Computed values

According to rev-vdW-DF2 on r2SCAN+rVV10 geometries, the reaction Ge-O + HCl → Ge-Cl + H-O of one molecule with one Ge-O bond in amorphous GeO2 (at one 1.75 Å bond picked for a low transition state, with the attacked Ge bonded to 4 O, and the leaving O to 2 Ge at an angle of 119° to the bond) (remark: not checked against measurements; a learned potential made the glass) has a pre-reaction complex (PRC) formation energy from the free gas molecule and the empty glass host of -0.43 eV.
According to PBE0-D3(BJ) on r2SCAN+rVV10 geometries, the reaction Zr-O + NH3 → Zr-NH2 + H-O of one molecule with one Zr-O bond in amorphous ZrSiO4 (at one 2.19 Å bond picked as typical, with the attacked Zr bonded to 7 O, and the leaving O to 1 Si and 2 Zr at angles of 102° and 105° to the bond) (remark: not checked against measurements; a learned potential made the glass; other bonds change too; the search is unsure in glasses with a metal; includes a lasting rearrangement of the glass) has a pre-reaction complex (PRC) formation energy from the free gas molecule and the empty glass host of 0.25 eV.
At the rev-vdW-DF2 on r2SCAN+rVV10 geometries level, the reaction Si-O + H2 → Si-H + H-O of one molecule with one Si-O bond in amorphous La2Si2O7 (at one 1.63 Å bond picked for a low transition state, with the attacked Si bonded to 4 O, and the leaving O to 1 Si and 2 La at angles of 99° and 124° to the bond) (remark: not checked against measurements; a learned potential made the glass; other bonds change too; the search is unsure in glasses with a metal; includes a lasting rearrangement of the glass) shows a pre-reaction complex (PRC) formation energy from the free gas molecule and the empty glass host of 0.83 eV.
According to PBE0-D3(BJ) on r2SCAN+rVV10 geometries, the reaction Ge-Ge + H2S → Ge-SH + H-Ge of one molecule with one Ge-Ge bond in amorphous-phase GeSe (at one representative 2.72 Å bond, attacked Ge coordinated to 2 Se and 1 Ge, leaving Ge coordinated to 2 Se and 2 Ge at 114°, 115° and 127° to that bond) (remark: not checked against measurements; a learned potential made the glass; other bonds change too; includes a lasting rearrangement of the glass) has a pre-reaction complex (PRC) formation energy from the free gas molecule and the empty glass host of 1.02 eV.
According to PBE0-D3(BJ) on r2SCAN+rVV10 geometries, the reaction Zr-O + HBr → Zr-Br + H-O of one molecule with one Zr-O bond in amorphous-phase ZrO2 (one typical bond, r = 2.18 Å, θ(Zr–O–Zr) = 102°/103° to it, nearest neighbors of attacked Zr: 7 O, of leaving O: 3 Zr) (remark: not checked against measurements; a learned potential made the glass; other bonds change too; the search is unsure in glasses with a metal) has a pre-reaction complex (PRC) formation energy from the free gas molecule and the empty glass host of 3.82 eV.
At the r2SCAN on r2SCAN+rVV10 geometries level, the reaction Si-O + H2 → Si-H + H-O of one molecule with one Si-O bond in amorphous SiO2 of low density (at one 1.62 Å bond picked as typical, with the attacked Si bonded to 4 O, and the leaving O to 2 Si at an angle of 129° to the bond) (remark: not checked against measurements; the glass is a bond-switching model) shows a pre-reaction complex (PRC) formation energy from the free gas molecule and the empty glass host of -0.02 eV.
According to r2SCAN on r2SCAN+rVV10 geometries, the reaction Hf-O + H2S → Hf-SH + H-O of one molecule with one Hf-O bond in amorphous-phase HfO2 (for cleavage of one 2.12 Å bond selected for a low transition-state energy, where the attacked Hf has 7 O neighbors and the departing O has 3 Hf neighbors, with angles of 103° and 141° to the bond at that O) (remark: not checked against measurements; a learned potential made the glass; other bonds change too; the search is unsure in glasses with a metal) has a pre-reaction complex (PRC) formation energy from the free gas molecule and the empty glass host of 0.82 eV.
At the r2SCAN+rVV10 level, the reaction Si-O + NH3 → Si-NH2 + H-O of one molecule with one Si-O bond in amorphous-phase Hf2Si2O5N2 (one 1.59 Å Si–O bond chosen for a low transition state, attacked Si bonded to 3 O and 1 N, leaving O bonded to 1 Si and 1 Hf at 132° to the bond) (remark: not checked against measurements; a learned potential made the glass; other bonds change too; the search is unsure in glasses with a metal) shows a pre-reaction complex (PRC) formation energy from the free gas molecule and the empty glass host of -1.48 eV.
According to rev-vdW-DF2 on r2SCAN+rVV10 geometries, the reaction W-O + H2 → W-H + H-O of one molecule with one W-O bond in amorphous-phase WO3 (at one 1.7 Å bond picked for a low product, with the attacked W bonded to 4 O, and the leaving O to 1 W) (remark: not checked against measurements; a learned potential made the glass; its cells are open ones, with large voids; the search is unsure in glasses with a metal) has a pre-reaction complex (PRC) formation energy from the free gas molecule and the empty glass host of -0.05 eV.
According to PBE0-D3(BJ) on r2SCAN+rVV10 geometries, the reaction Si-C + HCl → Si-Cl + H-C of one molecule with one Si-C bond in non-crystalline SiOCN with 11 atom % H (represented by Si40O40N18C10H14) (at one 1.98 Å bond picked for a low product, with the attacked Si bonded to 2 O, 1 N and 1 C, and the leaving C to 2 H and 2 Si at angles of 97°, 109° and 140° to the bond) (remark: not checked against measurements; the glass is a bond-switching model) has a pre-reaction complex (PRC) formation energy from the free gas molecule and the empty glass host of -0.57 eV.
At the rev-vdW-DF2 on r2SCAN+rVV10 geometries level, the reaction Ti-O + NH3 → Ti-NH2 + H-O of one molecule with one Ti-O bond in amorphous TiSi2O6 (at one 2.18 Å bond picked for a low product, with the attacked Ti bonded to 6 O, and the leaving O to 3 Ti at angles of 92° and 98° to the bond) (remark: not checked against measurements; a learned potential made the glass; other bonds change too; the search is unsure in glasses with a metal) shows a pre-reaction complex (PRC) formation energy from the free gas molecule and the empty glass host of -0.77 eV.
According to r2SCAN on r2SCAN+rVV10 geometries, the reaction As-Se + H2 → As-H + H-Se of one molecule with one As-Se bond in amorphous-phase As2Se3 (one bond selected for low E_product, r = 2.52 Å, θ(As–Se–As) = 87°, nearest neighbors of attacked As: 3 Se, of leaving Se: 2 As) (remark: not checked against measurements; a learned potential made the glass) has a pre-reaction complex (PRC) formation energy from the free gas molecule and the empty glass host of 0.13 eV.
According to rev-vdW-DF2 on r2SCAN+rVV10 geometries, the reaction In-O + H2 → In-H + H-O of one molecule with one In-O bond in amorphous-phase In2O3 (one scissile bond of 2.05 Å chosen for a low-energy product, 5 O around the attacked In, 3 In around the leaving O at 100° and 141° to the scissile bond) (remark: not checked against measurements; a learned potential made the glass; the search is unsure in glasses with a metal) has a pre-reaction complex (PRC) formation energy from the free gas molecule and the empty glass host of 0.82 eV.
At the r2SCAN+rVV10 level, the reaction Si-O + NH3 → Si-NH2 + H-O of one molecule with one Si-O bond in amorphous-phase HfSiO4 (at one 1.59 Å bond of the attacked SiO4 unit, selected for low transition-state energy, the leaving O bridging 1 Si and 1 Hf at an angle of 117°) (remark: not checked against measurements; a learned potential made the glass; other bonds change too; the search is unsure in glasses with a metal) shows a pre-reaction complex (PRC) formation energy from the free gas molecule and the empty glass host of -1.77 eV.
At the r2SCAN+rVV10 level, the reaction Si-O + NH3 → Si-NH2 + H-O of one molecule with one Si-O bond in amorphous SiOₓ with x = 1.5 (modelled as Si44O66) (at one 1.63 Å bond picked as typical, with the attacked Si bonded to 4 O, and the leaving O to 2 Si at an angle of 156° to the bond) (remark: not checked against measurements; the glass is a bond-switching model) shows a pre-reaction complex (PRC) formation energy from the free gas molecule and the empty glass host of -0.40 eV.
At the PBE0-D3(BJ) on r2SCAN+rVV10 geometries level, the reaction Si-OH + CH3OH → Si-OCH3 + H2O of one molecule with one Si-OH bond in amorphous SiO2 with one OH group to six Si (modelled as Si36O75H6) (at one 1.61 Å bond picked for a low transition state, with the attacked Si bonded to 4 O, and the leaving O to 1 H and 1 Si at an angle of 120° to the bond) (remark: not checked against measurements; the glass is a bond-switching model) shows a pre-reaction complex (PRC) formation energy from the free gas molecule and the empty glass host of -0.34 eV.
At the PBE0-D3(BJ) on r2SCAN+rVV10 geometries level, the reaction Zn-O + H2 → Zn-H + H-O of one molecule with one Zn-O bond in amorphous-phase ZnSnO3 (single site picked for low TS energy, d(Zn–O) = 2.07 Å, attacked Zn coordination 4 O, leaving O coordination 3 Zn + 1 Sn, angles to the bond at that O = 97°, 111°, 125°) (remark: not checked against measurements; a learned potential made the glass; other bonds change too; the search is unsure in glasses with a metal; includes a lasting rearrangement of the glass) shows a pre-reaction complex (PRC) formation energy from the free gas molecule and the empty glass host of 0.37 eV.
At the r2SCAN+rVV10 level, the reaction P-O + H2S → P-SH + H-O of one molecule with one P-O bond in P-doped silica glass (PSG, atomic P/Si = 1/8, Si32P4O74 supercell) (reacting bond 1.59 Å long, chosen for low transition-state and product energies, attacked atom P bonded to 4 O, leaving atom O bonded to 1 P and 1 Si, angle 136° to the bond) (remark: not checked against measurements; the glass is a bond-switching model) shows a pre-reaction complex (PRC) formation energy from the free gas molecule and the empty glass host of -0.33 eV.
At the rev-vdW-DF2 on r2SCAN+rVV10 geometries level, the reaction P=O + HCl → P(Cl)-OH of one molecule with one P=O bond in B- and P-doped silica glass with B:P:Si = 3:2:14 (simulated as Si28B6P4O75) (at one representative 1.45 Å bond, attacked P with P–O bond lengths of 1.45, 1.56, 1.56 and 1.58 Å, double-bonded O bound to 1 P) (remark: not checked against measurements; the glass is a bond-switching model; includes a lasting rearrangement of the glass) shows a pre-reaction complex (PRC) formation energy from the free gas molecule and the empty glass host of -0.41 eV.
At the r2SCAN+rVV10 level, the reaction Ga-O + NH3 → Ga-NH2 + H-O of one molecule with one Ga-O bond in amorphous-phase Ga2O3 (one typical bond, r = 1.84 Å, θ(Ga–O–Ga) = 114°/114° to it, nearest neighbors of attacked Ga: 4 O, of leaving O: 3 Ga) (remark: not checked against measurements; a learned potential made the glass; other bonds change too; the search is unsure in glasses with a metal; includes a lasting rearrangement of the glass) shows a pre-reaction complex (PRC) formation energy from the free gas molecule and the empty glass host of 0.27 eV.
According to rev-vdW-DF2 on r2SCAN+rVV10 geometries, the reaction Si-O + CH3OH → Si-OCH3 + H-O of one molecule with one Si-O bond in organosilicate glass (SiCOH) with one methyl group to each Si (modelled as Si22C22O33H66) (at one 1.62 Å bond picked as typical, with the attacked Si bonded to 3 O and 1 C, and the leaving O to 2 Si at an angle of 132° to the bond) (remark: not checked against measurements; the glass is a bond-switching model) has a pre-reaction complex (PRC) formation energy from the free gas molecule and the empty glass host of -0.51 eV.